r2SCAN + SOC run on Y-Hf-Co compound YHfCo10 (Pmmm) finished: magnetocrystalline anisotropy K = 2.80 MJ/m³, magnetic anisotropy energy (MAE) = 0.28 meV per magnetic atom, anisotropy field Ba = 6.3 T, hardness parameter κ = 1.68, theoretical (BH)_max = 249 kJ/m³, spin magnetization = 1.12 T